{"formula": "tetragonal zirconium orthosilicate (ZrSiO4)", "sg": "I41/amd, No. 141", "case": "H_O", "xc": "r2SCAN meta-GGA", "distance from the H atom to its nearest neighbour, Zr (charge -1) [Å]": 1.94, "displacement of the H atom from the lattice site (charge -1) [Å]": 1.07}
{"formula": "monoclinic ZrO2", "sg": "P21/c", "case": "H on O's site, on the 4e site with 3 Zr + 1 O neighbours at a mean 2.21 Å", "xc": "HSE06 hybrid DFT", "distance from the H atom to its nearest neighbour, Zr (charge +1) [Å]": 2.13, "displacement of the H atom from the lattice site (charge +1) [Å]": 0.06, "distance from the H atom to its nearest neighbour, Zr (charge 0) [Å]": 2.11, "displacement of the H atom from the lattice site (charge 0) [Å]": 0.09, "distance from the H atom to its nearest neighbour, Zr (charge -1) [Å]": 2.05, "displacement of the H atom from the lattice site (charge -1) [Å]": 0.31}
{"formula": "triclinic hafnium zirconate (HfZrO4)", "sg": "P-1, No. 2", "case": "H_O, ordered alloy, Wyckoff position 2i with 1 Hf, 2 Zr and 1 O neighbors at an average distance of 2.20 Å", "xc": "DD-RSH-CAM", "distance from the H atom to its nearest neighbour, Zr (charge +1) [Å]": 2.13, "displacement of the H atom from the lattice site (charge +1) [Å]": 0.05, "distance from the H atom to its nearest neighbour, Zr (charge 0) [Å]": 2.11, "displacement of the H atom from the lattice site (charge 0) [Å]": 0.11, "distance from the H atom to its nearest neighbour, Hf (charge -1) [Å]": 2.02, "displacement of the H atom from the lattice site (charge -1) [Å]": 0.56}
{"formula": "antiferroelectric lead zirconium oxide", "case": "H_O, site 4g, first coordination shell of 2 Zr and 1 Pb, d_avg = 2.21 Å", "xc": "DD-RSH-CAM", "remark": "this charge state isn't settled", "distance from the H atom to its nearest neighbour, Zr (charge +1) [Å]": 2.19, "displacement of the H atom from the lattice site (charge +1) [Å]": 0.47, "distance from the H atom to its nearest neighbour, Pb (charge -1) [Å]": 2.11, "displacement of the H atom from the lattice site (charge -1) [Å]": 1.07}